Computed values

| compound | symmetry | functional | result |
|---|---|---|---|
| GdCo4B | P6/mmm | r2SCAN meta-GGA | log moment slope with log volume 0.67; hydrostatic bulk modulus 158 GPa |
| AgSrSb | P-62m | r²SCAN+rVV10 | mean Bader basin volume (Sr) 19.6 Å³; mean Bader basin volume (Ag) 24.3 Å³; mean Bader basin volume (Sb) 36.7 Å³ |
| RuMn2Cr | Fm-3m | r2SCAN meta-GGA | elastic constant (C11) 217 GPa; elastic constant (C12) 108 GPa; elastic constant (C44) 105 GPa |
| Np2CaBa3O9 | C2/m | r2SCAN meta-GGA | electron mass (along b) 7.6 m_e; electron mass (along a) 13 m_e |
| BiPdNb | I4/mmm | r2SCAN meta-GGA | states at the Fermi level 0.78 per eV per atom |
| Sn2CeLi | Cmcm | r2SCAN meta-GGA | log moment slope with log volume 0.39; hydrostatic bulk modulus 51.2 GPa |
| CuPd9V2 | P4/mmm | r2SCAN meta-GGA | formation energy -0.2 eV/atom |
| Zn3Pd5 | Cmmm | r2SCAN meta-GGA | nearest neighbours (Pd–Zn) 2.53 Å; nearest neighbours (Pd–Pd) 2.67 Å |
| In2Ga4O9 | P-3c1 | HSE06 hybrid DFT | computed least direct gap 3.78 eV; computed band gap with spin-orbit coupling 3.71 eV |
| PtRhSrSi2 | I-4m2 | r2SCAN meta-GGA | colour CIELAB (L*) 71; colour CIELAB (a*) 6; colour CIELAB (b*) 5; colour CIELAB (C*) 8 |
| potassium hexafluorozirconate (K2ZrF6) | C2/c | r2SCAN meta-GGA | bulk over shear modulus 2.13; longitudinal sound speed 4.59 km/s; transverse sound speed 2.46 km/s; mean sound speed 2.75 km/s; Debye temperature 337 K; minimum lattice thermal conductivity 0.90 W/(m K) |
| Mg4Rh5In | P4/mmm | r2SCAN meta-GGA | states at the Fermi level 0.41 per eV per atom |
| NaYPuBr6 | P-31c | r²SCAN+rVV10 | hole mass (in the ab plane) 48 m_e |
| UMg2Li3Se6 | C2/m | HSE06 hybrid DFT | computed band gap 2.1 eV |
| GaSiSe3 | C2/m | r²SCAN+rVV10 | electrons per atom (filled shells, Ga 4s) 1.1; band centre from the valence band top (filled shells, Ga 4s) -6.04 eV; electrons per atom (filled shells, Ga 4p) 1.8; electrons per atom (filled shells, Si 3p) 2.3; electrons per atom (filled shells, Se 4p) 4.4; band centre from the valence band top (filled shells, Se 4p) -2.72 eV |
| CrLaO4Br | C2/m | r2SCAN meta-GGA | hole mass (along c) 0.40 m_e |
| Bi2Pd8La | Immm | r2SCAN meta-GGA | reflectance (450 nm) 49 %; reflectance (550 nm) 54 %; reflectance (633 nm) 62 %; reflectance (650 nm) 63 % |
| Bi3La6SbSe2 | C2/m | r²SCAN+rVV10 | states at Fermi level with spin-orbit coupling 0.39 per eV per atom |
| Sn2LiSeS3 | R-3m | r2SCAN meta-GGA | resistivity times mean free path along worst axis 37.4 ×10⁻¹⁶ Ω m² |
| pyrochlore V2Tm2O7 | - | r²SCAN+U | other spins edge below the valence band top 1.22 eV; other spins edge above the conduction band bottom 1.00 eV |
| PdRaO3 | P6_3/mmc | r2SCAN meta-GGA | electron density of states mass 4.2 m_e; effective density of conduction states at 300 K 2.2e+20 per cm³; distance to the next conduction band 0.10 eV; hole mass 2.9 m_e; hole density of states mass 4.7 m_e; effective density of valence states at 300 K 2.6e+20 per cm³ |
| Pb2AgSrCl8 | P2/m | r²SCAN+rVV10 | states at the Fermi level 0.24 per eV per atom |
| Ca2BaGe2 | P2_1/m | r2SCAN meta-GGA | nearest neighbours (Ge–Ge) 2.80 Å; nearest neighbours (Ca–Ge) 2.93 Å; nearest neighbours (Ba–Ge) 3.50 Å |
| Pd2Pt3Zn3 | Immm | r2SCAN meta-GGA | nearest neighbours (Pd–Zn) 2.59 Å; nearest neighbours (Pt–Zn) 2.64 Å |
| BiYBa2O6 | C2/m | r2SCAN meta-GGA | electron density of states mass 0.54 m_e; effective density of conduction states at 300 K 1e+19 per cm³; distance to the next conduction band 4.03 eV; hole mass 2.7 m_e; hole density of states mass 9.6 m_e; effective density of valence states at 300 K 7.5e+20 per cm³ |
| AlNb3B8 | P6/mmm | r2SCAN meta-GGA | unscreened plasma energy of free electrons 5.75 eV; least unscreened plasma energy over polarisations 4.71 eV; lowest plasmon 23.39 eV; plasmonic quality −ε1/ε2 at 633 nm 0.20; sunlight absorbed by an opaque piece 36 %; daylight through a 10 nm film 23 % |
| LaRh2Zn3 | P6/mmm | r2SCAN meta-GGA | interband ε2 (3 eV) 8.9; interband ε2 (5 eV) 5.6 |
| MnV6Si | Pm-3 | r2SCAN meta-GGA | interband ε2 (0.5 eV) 104; interband ε2 (0.75 eV) 86; interband ε2 (1 eV) 71; interband ε2 (1.25 eV) 62; interband ε2 (1.5 eV) 52; interband ε2 (2 eV) 29 |
| Cs2OsP2 | Ibam | r²SCAN+rVV10 | nearest neighbours (Os–P) 2.28 Å; nearest neighbours (Cs–P) 3.44 Å |
| HTeSe2 | C2/m | r²SCAN+rVV10 | reflectance (450 nm) 66 %; reflectance (550 nm) 66 %; reflectance (633 nm) 65 %; reflectance (650 nm) 64 % |
| GaSc2Ge2 | Immm | r2SCAN meta-GGA | electrons per atom (filled shells, Ge 4s) 1.3; band centre from the Fermi level (filled shells, Ge 4s) -8.78 eV; electrons per atom (filled shells, Ge 4p) 3.1; band centre from the Fermi level (filled shells, Ge 4p) -3.14 eV |
| Ca3WN4 | Pmn21 | r2SCAN meta-GGA | hydrostatic bulk modulus 77.5 GPa |